First-principles data

## cesium thallium uranium telluride CsTlUTe3 (space group P2_1/m, No. 11)
r2SCAN+rVV10 results
nearest neighbours (U–Te): 2.97 Å
nearest neighbours (Tl–Te): 3.11 Å
nearest neighbours (Cs–Te): 3.79 Å

## intermetallic V6ZnAl (space group Amm2, No. 38)
DFT-r2SCAN results
nearest neighbours (V–V): 2.57 Å
nearest neighbours (V–Al): 2.61 Å
nearest neighbours (V–Zn): 2.62 Å

## Sc3Ir4Zn (space group R-3m)
DFT-r2SCAN results
nearest neighbours (Sc–Ir): 2.65 Å
nearest neighbours (Ir–Zn): 2.72 Å

## Ti3Nb13 (space group Amm2)
DFT-r2SCAN results
nearest neighbours (Ti–Nb): 2.82 Å
nearest neighbours (Nb–Nb): 2.83 Å